Hf4Se3Te5, 2D sheet, biaxial in-plane strain ε = +1.5% / rev-vdW-DF2 (remark: doubtful) / VBM depth below vacuum: 5.00 eV
HgGa4As4S (R3m), (10-10) plane strained biaxially by -1.2% / r²SCAN / hole effective mass m_h* harmonically averaged over directions: 0.127 m_0 / strain energy per atom: 3.260 meV/atom / average in-plane stress (tensile positive): -1.812 GPa
C4H9Cl2F3O3PSSb (P2_1/c) / r2SCAN+D3(BJ) / hole effective mass m_h* harmonically averaged over directions: 3.265 m_0
La3AgO6 (P2/m) / vdW-DF2 (remark: doubtful) / electron effective mass m*: 1.81 m_0